compound & space group & system & functional & remark & interstitial He–vacancy binding energy without zero-point correction (positive = attractive) [eV] & binding energy E$_{b}$ between the vacancy and the He interstitial (zero-point vibrations included, positive if binding is favourable) [eV] \\
\hline
IrSi & Pnma, #62 & helium trapped by the iridium vacancy, He coordinated by 6 Si and 4 Ir & r2SCAN & not checked against measurements & 1.91 & 1.95 \\